Calculated properties

Compound, Symmetry, Case, Method, Remark, Result, experimental value
Zr3PbO8, P-43m, -, GW (G0W0@LDA), -, "calculated direct gap Eg,dir 3.692 eV", -
Li4CdN2, R-3m, -, rMS-RPBEl, -, "calculated direct gap Eg,dir 1.693 eV", -
ordered In0.5Ga0.5At3, C2, -, HSE06+D3(BJ), -, "calculated direct gap Eg,dir 1.397 eV", -
Sr2TiO4, Pbam, -, evGW0@r2SCAN, -, "calculated direct gap Eg,dir 5.014 eV", -
Be4IrGa, F-43m, -, HSE06 hybrid DFT, -, "calculated direct gap Eg,dir 1.066 eV", -
ordered PbS0.4Se0.6, I4/mmm, ε_biax = -1.5% in the (001) plane, GW (G0W0@HSE06), -, "calculated direct gap Eg,dir 0.695 eV", -
In2Ti2O7, C2/m, ε_biax = -3% in the (001) plane, CAM-B3LYP+SOC, -, "calculated direct gap Eg,dir 8.056 eV; strain energy 18.49 meV per atom; average of the two in-plane principal stresses (tension taken as positive) -7.405 GPa", -
Ba2LaNbO6, R-3, lattice parameters set to Ba2LaBiO6 values, DD-PBE0, -, "calculated direct gap Eg,dir 5.055 eV", -
GaAl6Sb7, R3m, -, M06-2X, -, "calculated direct gap Eg,dir 3.543 eV", -
B2PSb, R3m, "ε = +2% along [11-20], all other strain components zero", GGA-PBEsol, doubtful: the gap is so narrow that the bands may be crossed or inverted, "calculated direct gap Eg,dir 0.816 eV", -
BaCF, C2/m, -, HSE06 hybrid DFT, -, "calculated direct gap Eg,dir 4.761 eV", -
TlInSeCl6, I-4, -2.4% uniaxial strain along [001], HSE06 hybrid DFT, -, "calculated direct gap Eg,dir 3.131 eV", -
MgHg3ZnS5, R3m, -, HSE06 hybrid DFT, -, "calculated direct gap Eg,dir 1.075 eV; mh* (harmonic average over directions) 0.325 mₑ", -
Na2LiRhH6, P-3m1, ε_biax = -1.6% in the (0001) plane, r2SCAN meta-GGA, -, "calculated direct gap Eg,dir 3.417 eV", -
zinc blende CdSe, -, ε_biax = -1% in the (110) plane, r2SCAN-L, -, "calculated direct gap Eg,dir 0.823 eV", "unstrained CdSe (zincblende, F-43m): band gap 1.7 eV (300 K)"
PbMgSSe, R3m, -, SCAN, -, "calculated direct gap Eg,dir 1.581 eV", -
NaLaTe2, R3m, -, HSE06 hybrid DFT, -, "calculated direct gap Eg,dir 2.600 eV", -
PtSn2S5Se, P3m1, -, HSE06+D3(BJ), -, "calculated direct gap Eg,dir 2.171 eV; mh* (harmonic average over directions) 1.169 mₑ", -
Rb3ClBr2, P-3m1, -, HSE06 hybrid DFT, -, "calculated direct gap Eg,dir 5.508 eV", -
Na2CaSbH, P4/mmm, -, r2SCAN meta-GGA, -, "calculated direct gap Eg,dir 1.786 eV", -
W2MoS5Te, P3m1, -, N12, -, "calculated direct gap Eg,dir 0.667 eV", -
tetragonal BaO2, I4/mmm, -4.5% biaxial strain in the (110) plane, evGW0@r2SCAN, -, "calculated direct gap Eg,dir 4.086 eV", -
Sr2TlInBr5Cl, P1, -, HSE06 hybrid DFT, -, "calculated direct gap Eg,dir 4.419 eV", -
BaB2HfO6, R-3, -, HSE06 hybrid DFT, -, "calculated direct gap Eg,dir 6.652 eV; mh* (harmonic average over directions) 3.586 mₑ; shear modulus (VRH average) 43.21 GPa; E_Hill 113.1 GPa; single-crystal elastic constant C11 251.1 GPa; single-crystal elastic constant C12 70.68 GPa", -